Task: estimate the PBEsol on HSE06 geometries result for Y on Hf's site in HfO2 (space group Pca21) (charge +1, spin 1, about C1 symmetry, nucleus: O with 2 Hf at 2.11 to 2.14 Å, 1 O at 2.32 Å and 1 Y at 2.37 Å, 4.39 Å from the atom with the most spin) (remark: a lower, rearranged state exists; the defect's images may have set the spin's place; the electron may be partly the host's own).
Answer: ¹⁷O Fermi contact term -14.3 MHz, anisotropic part b of the ¹⁷O hyperfine interaction (A∥ = a<sub>iso</sub> + 2b) -32.8 MHz, nuclear quadrupole coupling constant of ¹⁷O -6.41 MHz and Voronoi atomic spin population ρ 0.431 electrons

Task: estimate the r2SCAN on HSE06 geometries result for Re<sub>Al</sub> in corundum (alumina) (charge -1, spin 1/2, about C1 symmetry, nucleus: O with 3 Al at 1.79 to 1.94 Å and 1 Re at 2.08 Å, 2.08 Å from the atom with the most spin) (remark: in a test radical the isotropic part was over 25% off the all-electron value).
Answer: ¹⁷O Fermi contact term -2.26 MHz and anisotropic part b of the ¹⁷O hyperfine interaction (A∥ = a<sub>iso</sub> + 2b) -5.46 MHz